Computed values

Formula  System  Theory  Remark  Quadrupole coupling C_Q of ¹⁷O [MHz]  Field-gradient asymmetry η
reduced-density amorphous InGaZnO<sub>4</sub> (ρ = 5.53 g cm⁻³)  O atom (bonded to 1 In, 1 Ga and 1 Zn; to 1 In, 1 Ga and 2 Zn without the defect; 2.52 Å from the defect) at interstitial H (charge -1; as H on metal; nearest metals Zn at 1.7 Å, In at 1.9 Å, Zn at 3.0 Å, Ga at 3.3 Å and Ga at 3.5 Å)  r²SCAN  such values missed their lab check; a learned potential made the glass; usually not the lowest form at this charge; the sign means little, as η is near 1  4.20  0.99